Calculated properties

1. rhombohedral In4P3As in R3m: HSE06 formation energy -0.34 eV/atom
2. 2H-VSe2 in P63/mmc: HLE17 magnetization M 0.33 Bohr magnetons per atom
3. orthorhombic YLuS3 in Cmcm, neutral Lu self-interstitial, relative to the pure elements, supercell of 30 atoms: PBEsol formation energy E_f 1.61 eV
4. hexagonal Ti3Se4 in P6_3/m, Nb-for-Ti substitution, 1-in-12 replacement: HSE06 (remark: doubtful: the average over energy may be far from the value at the Fermi level itself, and can even change the other way) N(E) within ~0.4 eV of EF 0.378 states/eV per atom
5. La3Ir4P4 in Immm, neutral La vacancy (14-fold site), 33-atom cell: HSE06 N(E) within ~0.4 eV of EF 0.303 states/eV per atom
6. cubic Ba2LaRuO6 in Fm-3m: SOGGA (remark: not the ground state) magnetization M 0.30 Bohr magnetons per atom
7. rhombohedral AgInSe2 in R-3m, As-for-In substitution, 1-in-7 replacement: HSE06 calculated maximum bandgap in the neighbourhood of the Fermi energy 0.798 eV, calculated gap between the highest occupied and lowest unoccupied levels 0.798 eV [experiment: undoped AgInSe2 (chalcopyrite, I-42d): band gap = 1.24 eV (300 K)]
8. Be12Au in I4/mmm, Ag substituting for Au, 1 in 4: PBEsol ΔE_sub 0.47 eV
9. cubic NbMo in Fd-3m, (311)-oriented surface, 7.7 Å thick: r2SCAN N(E) within ~0.2 eV of EF 0.961 states/eV per atom
10. monoclinic SrTiP2O8 in C2/c, As-for-P substitution, 1-in-8 replacement: HSE06 calculated maximum bandgap in the neighbourhood of the Fermi energy 4.603 eV, calculated gap between the highest occupied and lowest unoccupied levels 4.603 eV [experiment: undoped SrTiP2O8 (phase not stated): optical gap = 3.6 eV (UV absorption edge, UV-Vis absorption)]
11. tetragonal AuCu2SiS4 in I-42m, (100)-oriented surface, 13.4 Å thick: r2SCAN surface energy γ 0.51 J m-2
12. Hf3TaS2Te6 in P2/m: r2SCAN+D3(BJ) bulk modulus B 28 GPa